When S3TaTeW (space group No. 156) is calculated with LDA, the density of states within about 0.2 eV of the Fermi level is 0.418 states/eV per atom.
We ran GGA-PBE on HfSi2Ta (space group No. 47) and found that its density of states within about 0.2 eV of the Fermi level is 0.496 states/eV per atom and its mean Fermi velocity is 5.985 10⁵ m/s.